{"formula": "NiPtCo4Fe4(0 1 0)", "sg": "Amm2", "case": "5.4 Å film", "xc": "DFT (PBEsol)", "mean nearest-neighbor separation [Å]": 2.447, "film thickness t from the outermost nuclear positions [Å]": 3.737, "closest atom–atom distance [Å]": 2.379}
{"formula": "Ca4InSb", "sg": "P4/mmm", "case": "(101) surface, 17.2 Å film", "xc": "DFT (r2SCAN)", "mean nearest-neighbor separation [Å]": 3.220, "film thickness t from the outermost nuclear positions [Å]": 15.15, "closest atom–atom distance [Å]": 3.135}